## monoclinic (P21/c) Hf0.5Zr0.5O2 with Sc on 6.25% of the cation sites and compensating vacancies on 1.56% of the O sites, clamped to the polar phase's (001) plane at -2% biaxial strain, in its own lowest orientation, one quasi-random Hf15Zr15Sc2O63 cell
r2SCAN results
remark: not checked against measurements
shortest edge of the pseudocubic cell: 4.950 Å
middle edge of the pseudocubic cell: 5.152 Å
longest edge of the pseudocubic cell: 5.384 Å

## antipolar Pbca phase of HfO2 with Sc and Nb substituted on 6.25% and 6.25% of the cation sites, respectively, 0 GPa, Hf28Sc2Nb2O64 quasirandom supercell, single configuration
PBEsol results
remark: not checked against measurements
shortest edge of the pseudocubic cell: 4.978 Å
middle edge of the pseudocubic cell: 5.037 Å
longest edge of the pseudocubic cell: 5.207 Å

## tetragonal (P42/nmc) Hf0.5Zr0.5O2 with Ba on 3.12% of the cation sites and compensating vacancies on 1.56% of the O sites, clamped to the polar phase's (001) plane at -1% biaxial strain, in its own lowest orientation, one quasi-random Zr16Hf15BaO63 cell
r2SCAN results
remark: not checked against measurements; the tetragonal cell is distorted, and is tetragonal only on average
shortest edge of the pseudocubic cell: 5.004 Å
middle edge of the pseudocubic cell: 5.170 Å
longest edge of the pseudocubic cell: 5.235 Å

## non-polar orthorhombic (Pbcn) HfO2 with Gd on 6.25% of the cation sites, Sc on 6.25% of the cation sites and compensating vacancies on 3.12% of the O sites, stress-free, one quasi-random Hf28Gd2Sc2O62 cell
PBEsol results
remark: not checked against measurements
shortest edge of the pseudocubic cell: 4.987 Å
middle edge of the pseudocubic cell: 5.201 Å
longest edge of the pseudocubic cell: 5.631 Å

## monoclinic (P21/c) ZrO2 with Ba on 6.25% of the cation sites and compensating vacancies on 3.12% of the O sites, clamped to the polar phase's (111) plane at -2% biaxial strain, in its own lowest orientation, one quasi-random Zr30Ba2O62 cell
LDA results
remark: not checked against measurements
shortest edge of the pseudocubic cell: 5.080 Å
middle edge of the pseudocubic cell: 5.117 Å
longest edge of the pseudocubic cell: 5.266 Å

## antipolar orthorhombic (Pbca) Hf0.25Zr0.75O2 doped with 6.25 cat.% Ge, 0 GPa, Zr23Hf7Ge2O64 quasirandom supercell, single configuration
PBEsol results
remark: not checked against measurements
shortest edge of the pseudocubic cell: 5.009 Å
middle edge of the pseudocubic cell: 5.052 Å
longest edge of the pseudocubic cell: 5.212 Å

## Si-doped monoclinic ZrO2 (P21/c) with 12.5% of the cations substituted and the dopants clustered on neighboring sites, Zr28Si4O64 cell at its equilibrium lattice parameters
PBEsol results
remark: not checked against measurements; the monoclinic phase is strongly distorted
shortest edge of the pseudocubic cell: 5.086 Å
middle edge of the pseudocubic cell: 5.106 Å
longest edge of the pseudocubic cell: 5.357 Å

## tetragonal (P42/nmc) HfO2 with Te on 6.25% of the cation sites, stress-free, one quasi-random Hf30Te2O64 cell
PBEsol results
remark: not checked against measurements; the tetragonal cell is distorted, and is tetragonal only on average
shortest edge of the pseudocubic cell: 5.078 Å
middle edge of the pseudocubic cell: 5.086 Å
longest edge of the pseudocubic cell: 5.193 Å

## antipolar orthorhombic (Pbca) HfO2 doped with 3.12 cat.% Ca, charge-compensated by oxygen vacancies on 1.56% of the O sites, epitaxially strained to the (111) plane of the polar phase at 0% biaxial strain, in its own lowest-energy orientation, single Hf31CaO63 SQS
r2SCAN results
remark: not checked against measurements
shortest edge of the pseudocubic cell: 5.022 Å
middle edge of the pseudocubic cell: 5.082 Å
longest edge of the pseudocubic cell: 5.245 Å

## P21/c monoclinic phase of Hf0.5Zr0.5O2 with La dopants at 12.5% of cation sites and charge-neutralizing O vacancies at 3.12% of sites, 0 GPa, Hf14Zr14La4O62 quasirandom supercell, single configuration
r2SCAN results
remark: not checked against measurements
shortest edge of the pseudocubic cell: 5.214 Å
middle edge of the pseudocubic cell: 5.258 Å
longest edge of the pseudocubic cell: 5.366 Å

## monoclinic (P21/c) Hf0.5Zr0.5O2 with Sr on 3.12% of the cation sites and compensating vacancies on 1.56% of the O sites, clamped to the polar phase's (111) plane at +1% biaxial strain, in its own lowest orientation, one quasi-random Zr16Hf15SrO63 cell
r2SCAN results
remark: not checked against measurements
shortest edge of the pseudocubic cell: 4.957 Å
middle edge of the pseudocubic cell: 5.126 Å
longest edge of the pseudocubic cell: 5.318 Å

## P42/nmc tetragonal Hf0.5Zr0.5O2, Sc on 12.5% of cation sites, compensating O vacancies on 3.12% of O sites, epitaxially strained to the (001) plane of the polar phase at -2% biaxial strain, in its own lowest-energy orientation, single Hf14Zr14Sc4O62 SQS
r2SCAN+rVV10 results
remark: not checked against measurements
shortest edge of the pseudocubic cell: 4.943 Å
middle edge of the pseudocubic cell: 5.111 Å
longest edge of the pseudocubic cell: 5.156 Å

## tetragonal (P42/nmc) ZrO2 with uncompensated vacancies on 1.56% of the O sites, stress-free, Zr32O63 cell
PBEsol results
remark: not checked against measurements
shortest edge of the pseudocubic cell: 5.067 Å
middle edge of the pseudocubic cell: 5.067 Å
longest edge of the pseudocubic cell: 5.173 Å

## tetragonal P42/nmc ZrO2 with C substituting 3.12% of the cations, 0 GPa, Zr31CO64 quasirandom supercell, single configuration
PBEsol results
remark: not checked against measurements
shortest edge of the pseudocubic cell: 5.074 Å
middle edge of the pseudocubic cell: 5.074 Å
longest edge of the pseudocubic cell: 5.170 Å

## antipolar orthorhombic (Pbca) Hf0.5Zr0.5O2 doped with 18.8 cat.% Gd, charge-compensated by oxygen vacancies on 4.69% of the O sites, 0 GPa, Hf13Zr13Gd6O61 quasirandom supercell, single configuration
r2SCAN+rVV10 results
remark: not checked against measurements; the antipolar phase is strongly distorted; a more distorted form of the stress-free antipolar phase is lower
shortest edge of the pseudocubic cell: 5.112 Å
middle edge of the pseudocubic cell: 5.159 Å
longest edge of the pseudocubic cell: 5.234 Å

## Ti-doped m-Hf0.5Zr0.5O2 (P21/c), 37.5 cat% Ti, 0 GPa, Ti12Hf10Zr10O64 quasirandom supercell, single configuration
r2SCAN+rVV10 results
remark: not checked against measurements
shortest edge of the pseudocubic cell: 5.000 Å
middle edge of the pseudocubic cell: 5.076 Å
longest edge of the pseudocubic cell: 5.226 Å

## antipolar orthorhombic (Pbca) Hf0.5Zr0.5O2 doped with 9.38 cat.% Mg, charge-compensated by oxygen vacancies on 4.69% of the O sites, 0 GPa, Zr15Hf14Mg3O61 quasirandom supercell, single configuration
r2SCAN results
remark: not checked against measurements
shortest edge of the pseudocubic cell: 5.040 Å
middle edge of the pseudocubic cell: 5.094 Å
longest edge of the pseudocubic cell: 5.192 Å

## Ti-doped m-ZrO2 (P21/c), 37.5 cat% Ti, 0 GPa, Zr20Ti12O64 quasirandom supercell, single configuration
r2SCAN+rVV10 results
remark: not checked against measurements
shortest edge of the pseudocubic cell: 5.022 Å
middle edge of the pseudocubic cell: 5.073 Å
longest edge of the pseudocubic cell: 5.263 Å

## (Y, Ta) co-doped monoclinic ZrO2 (P21/c) with 6.25% Y and 6.25% Ta on the cation sites, epitaxially strained to the (001) plane of the polar phase at +2% biaxial strain, in its own lowest-energy orientation, single Zr28Y2Ta2O64 SQS
r2SCAN+rVV10 results
remark: not checked against measurements
shortest edge of the pseudocubic cell: 5.160 Å
middle edge of the pseudocubic cell: 5.170 Å
longest edge of the pseudocubic cell: 5.379 Å

## Ce-doped monoclinic ZrO2 (P21/c) with 12.5% of the cations substituted and the dopants clustered on neighboring sites, Zr28Ce4O64 cell at its equilibrium lattice parameters
r2SCAN+rVV10 results
shortest edge of the pseudocubic cell: 5.181 Å
middle edge of the pseudocubic cell: 5.275 Å
longest edge of the pseudocubic cell: 5.328 Å

## monoclinic (P21/c) HfO2 with Al on 6.25% of the cation sites, Y on 6.25% of the cation sites and compensating vacancies on 3.12% of the O sites, stress-free, one quasi-random Hf28Al2Y2O62 cell
PBEsol results
remark: not checked against measurements
shortest edge of the pseudocubic cell: 5.128 Å
middle edge of the pseudocubic cell: 5.162 Å
longest edge of the pseudocubic cell: 5.271 Å

## Si-doped m-HfO2 (P21/c), 6.25 cat% Si, epitaxially strained to the (111) plane of the polar phase at 0% biaxial strain, in its own lowest-energy orientation, single Hf30Si2O64 SQS
r2SCAN+rVV10 results
remark: not checked against measurements; the monoclinic phase is strongly distorted
shortest edge of the pseudocubic cell: 5.015 Å
middle edge of the pseudocubic cell: 5.151 Å
longest edge of the pseudocubic cell: 5.388 Å

## antipolar orthorhombic (Pbca) Hf0.5Zr0.5O2 with Al on 6.25% of the cation sites and compensating vacancies on 1.56% of the O sites, clamped to the polar phase's (111) plane at 0% biaxial strain, in its own lowest orientation, one quasi-random Hf15Zr15Al2O63 cell
PBEsol results
remark: not checked against measurements
shortest edge of the pseudocubic cell: 4.987 Å
middle edge of the pseudocubic cell: 5.051 Å
longest edge of the pseudocubic cell: 5.212 Å

## HfO2 in space group Pca2₁ (No. 29), epitaxially strained to the (111) plane of the polar phase at -2% biaxial strain, in its own lowest-energy orientation
r2SCAN results
remark: not checked against measurements
shortest edge of the pseudocubic cell: 4.994 Å
middle edge of the pseudocubic cell: 5.027 Å
longest edge of the pseudocubic cell: 5.198 Å

## tetragonal HfO2 in P42/nmc with non-compensating O vacancies at 3.12% of the O sites, lattice-matched to the (111) plane of the polar phase at +2% biaxial strain, in its own lowest-energy orientation, Hf32O62 supercell
r2SCAN results
remark: not checked against measurements; the tetragonal cell is distorted, and is tetragonal only on average
shortest edge of the pseudocubic cell: 5.078 Å
middle edge of the pseudocubic cell: 5.089 Å
longest edge of the pseudocubic cell: 5.234 Å

## antipolar orthorhombic (Pbca) ZrO2 doped with 3.12 cat.% Mg, charge-compensated by oxygen vacancies on 1.56% of the O sites, epitaxially strained to the (111) plane of the polar phase at -1% biaxial strain, in its own lowest-energy orientation, single Zr31MgO63 SQS
PBEsol results
remark: not checked against measurements
shortest edge of the pseudocubic cell: 5.014 Å
middle edge of the pseudocubic cell: 5.065 Å
longest edge of the pseudocubic cell: 5.229 Å

## antipolar orthorhombic (Pbca) Hf0.5Zr0.5O2 doped with 3.12 cat.% Ca, charge-compensated by oxygen vacancies on 1.56% of the O sites, epitaxially strained to the (111) plane of the polar phase at 0% biaxial strain, in its own lowest-energy orientation, single Zr16Hf15CaO63 SQS
PBEsol results
remark: not checked against measurements
shortest edge of the pseudocubic cell: 5.023 Å
middle edge of the pseudocubic cell: 5.080 Å
longest edge of the pseudocubic cell: 5.245 Å

## substoichiometric antipolar Pbca Hf0.25Zr0.75O2 missing 4.69% of its oxygen atoms, with the vacancies uncompensated, 0 GPa, Zr24Hf8O61 quasirandom supercell, single configuration
r2SCAN results
remark: not checked against measurements
shortest edge of the pseudocubic cell: 5.039 Å
middle edge of the pseudocubic cell: 5.061 Å
longest edge of the pseudocubic cell: 5.259 Å

## P21/c monoclinic phase of HfO2 with Y dopants at 6.25% of cation sites and charge-neutralizing O vacancies at 1.56% of sites, epitaxially strained to the (111) plane of the polar phase at +2% biaxial strain, in its own lowest-energy orientation, single Hf30Y2O63 SQS
LDA results
remark: not checked against measurements
shortest edge of the pseudocubic cell: 4.908 Å
middle edge of the pseudocubic cell: 5.063 Å
longest edge of the pseudocubic cell: 5.273 Å

## P42/nmc tetragonal ZrO2, Lu on 6.25% of cation sites, compensating O vacancies on 1.56% of O sites, 0 GPa, Zr30Lu2O63 quasirandom supercell, single configuration
LDA results
remark: not checked against measurements
shortest edge of the pseudocubic cell: 5.040 Å
middle edge of the pseudocubic cell: 5.045 Å
longest edge of the pseudocubic cell: 5.093 Å

## Zr-doped monoclinic (P21/c) HfO2 with 25% of the cation sites substituted, the dopants filling adjacent cation planes in turn, normal to the polar phase's c axis, Hf24Zr8O64 cell at its equilibrium lattice parameters
PBEsol results
shortest edge of the pseudocubic cell: 5.106 Å
middle edge of the pseudocubic cell: 5.183 Å
longest edge of the pseudocubic cell: 5.280 Å

## P21/c monoclinic phase of ZrO2 with Gd dopants at 6.25% of cation sites and charge-neutralizing O vacancies at 1.56% of sites, epitaxially strained to the (111) plane of the polar phase at +1% biaxial strain, in its own lowest-energy orientation, single Zr30Gd2O63 SQS
PBEsol results
remark: not checked against measurements
shortest edge of the pseudocubic cell: 4.977 Å
middle edge of the pseudocubic cell: 5.114 Å
longest edge of the pseudocubic cell: 5.321 Å